DFT results

ordered WSi0.5Ge1.5 (No. 38)
functional: DFT-r2SCAN
formation enthalpy: 0.0 eV atom⁻¹

TaWCo8Cu2 (P-4m2), 2 + 2 superlattice
functional: DFT-r2SCAN
formation enthalpy: 0.1 eV atom⁻¹

Ga1 Ni1 Pd1 Pt1 (No. 47)
functional: DFT-r2SCAN
formation enthalpy: -0.4 eV atom⁻¹

Co2PtGa3 (P4/mmm)
functional: DFT-PBEsol
formation enthalpy: -0.4 eV atom⁻¹

Hf1 P1 V2 (No. 63)
functional: r²SCAN-L
remark: doubtful: it includes the strain energy of another functional's geometry
formation enthalpy: -0.8 eV atom⁻¹

Co2 Fe2 Ni3 Pd3 (No. 7), 2/2 SL
functional: DFT-PBEsol
formation enthalpy: 0.0 eV atom⁻¹

Cr1 Pt2 V1 (No. 123), 4/4 SL
functional: DFT-PBEsol
formation enthalpy: -0.3 eV atom⁻¹

Mg1 Pb2 S4 Sn1 (No. 12)
functional: DFT-PBEsol
formation enthalpy: -0.7 eV atom⁻¹

C15 TiCr2
functional: DFT-HSE06
formation enthalpy: 0.6 eV atom⁻¹

TaNbMo2C2 (P3m1)
functional: DFT-r2SCAN
formation enthalpy: -0.4 eV atom⁻¹

Ag2 Ga1 In1 Pt4 (No. 123), 1/1 SL
functional: SCAN
remark: doubtful: it includes the strain energy of another functional's geometry
formation enthalpy: -0.3 eV atom⁻¹

tetragonal Mo2B (I4/mcm)
functional: DFT-r2SCAN
formation enthalpy: -0.3 eV atom⁻¹
experimental value: formation enthalpy = -25.5 kcal/mol, or -0.369 eV/atom (298 K)

NaLiB2C2 (P-3m1), 1 + 1 superlattice
functional: SevenNet-l3i5 (machine-learned potential)
formation enthalpy: -0.2 eV atom⁻¹

Hf1 Ir2 Ti2 Zr1 (No. 51), 2/2 SL
functional: DFT-PBEsol
formation enthalpy: -0.8 eV atom⁻¹

chalcopyrite cadmium silicon diphosphide
functional: DFT-HSE06
formation enthalpy: -0.3 eV atom⁻¹
experimental value: formation enthalpy = -108.8 kJ/mol

Ga1 Nb1 (No. 141)
functional: PET-OMat-S (machine-learned potential)
formation enthalpy: -0.3 eV atom⁻¹

Ni1 Rh1 Ta2 (No. 25), 1/1 SL
functional: AM05
formation enthalpy: -0.3 eV atom⁻¹

Bi4 S1 Se1 Te1 (No. 160), 1/1 SL
functional: HSE06+D3(BJ)
formation enthalpy: -0.3 eV atom⁻¹

Zn2SSe (I-42d)
functional: DFT-HSE06
formation enthalpy: -0.9 eV atom⁻¹

molybdenum(IV) oxide (No. 160)
functional: RPA@r²SCAN
formation enthalpy: -1.9 eV atom⁻¹
experimental value: MoO2 (P21/c): formation enthalpy = -585.2 kJ/mol, or -2.022 eV/atom

Ca2 Ge1 N2 Rh2 Si1 (No. 99), 1/1 SL
functional: DFT (LDA)
formation enthalpy: -1.0 eV atom⁻¹

Pt2 S2 Se6 Sn1 Zr1 (No. 6), 2/2 SL
functional: rev-vdW-DF2
formation enthalpy: -0.6 eV atom⁻¹

Ge1 La2 P1 Te2 Y2 (No. 35), 2/2 SL
functional: DFT-r2SCAN
formation enthalpy: -1.5 eV atom⁻¹

ordered InAs0.5P0.5 (No. 123), 1/1 SL
functional: DFT (LDA)
formation enthalpy: -0.1 eV atom⁻¹